{"formula": "α-BaZn2As2", "sg": "Pnma", "case": "(201)-oriented surface", "xc": "r2SCAN meta-GGA", "surface energy [J/m2]": 0.7}
{"formula": "olivine-type Mn2SiS4", "case": "(201)-oriented surface", "xc": "r2SCAN meta-GGA", "surface energy [J/m2]": 0.5}
{"formula": "Cu-Sn compound Cu6Sn5", "sg": "C2/c", "case": "(31-4)-oriented surface", "xc": "r2SCAN meta-GGA", "surface energy [J/m2]": 0.9}
{"formula": "Si2Te", "sg": "I4/mmm", "xc": "r2SCAN meta-GGA", "formation energy [eV/atom]": 0.1}
{"formula": "Ir-Ga compound IrGa3", "sg": "P4_2/mnm", "case": "(111)-oriented surface", "xc": "r2SCAN meta-GGA", "ionization energy [eV]": 4.6}
{"formula": "hafnium technetium silicide Hf2TcSi2", "sg": "P4/mbm", "xc": "r2SCAN meta-GGA", "bulk modulus [GPa]": 183}
{"formula": "Pd5HgSe", "sg": "P4/mmm", "case": "(001) surface, slab: large", "xc": "r2SCAN meta-GGA", "adsorption energy of O by r2SCAN [eV]": 1.416}
{"formula": "zirconium tantalum silicide Zr2TaSi2", "sg": "P4/mbm", "xc": "r2SCAN, harmonic", "lowest optical phonon at Γ (negative if imaginary) by r2SCAN [cm⁻¹]": 101, "highest phonon at Γ without the LO shift by r2SCAN [cm⁻¹]": 435, "lowest phonon among the waves that double the cell (negative if imaginary) by r2SCAN [cm⁻¹]": 87, "most imaginary phonon (negative, or 0 if there is none) by r2SCAN [cm⁻¹]": 0, "top of the phonon spectrum by r2SCAN [cm⁻¹]": 436, "mean phonon frequency by r2SCAN [cm⁻¹]": 237}
{"formula": "L21 ScAg2In", "xc": "r2SCAN meta-GGA", "bulk modulus [GPa]": 96}
{"formula": "Pd8Al", "sg": "I4/mmm", "case": "(211) surface", "xc": "r2SCAN meta-GGA", "work function [eV]": 4.7}
{"formula": "lead magnesium oxide Pb23MgO24", "sg": "Amm2", "xc": "HSE06+D3", "net magnetic moment [μB/atom]": 0.0}
{"formula": "Cs6OCl4", "sg": "R-3c", "xc": "r2SCAN+rVV10", "net magnetic moment [μB/atom]": 0.0}
{"formula": "Ba8Bi15SbO48", "sg": "P312", "xc": "r2SCAN meta-GGA", "volume [Å³/atom]": 17}
{"formula": "Y2AsS", "sg": "Pnma", "xc": "r2SCAN meta-GGA", "formation energy [eV/atom]": -2.0}
{"formula": "AgC6F5", "sg": "P-1", "xc": "HSE06 hybrid DFT", "theoretical least direct gap [eV]": 4.11, "theoretical band gap with spin-orbit coupling [eV]": 4.08}
{"formula": "Y-Co-Os compound YCoOs", "sg": "Imma", "case": "(011)-oriented surface", "xc": "r2SCAN meta-GGA", "adsorption energy of H2O by r2SCAN [eV]": -0.99, "adsorption energy of NH3 by r2SCAN [eV]": -1.00, "adsorption energy of H2O less that of NH3 by r2SCAN [eV]": 0.008}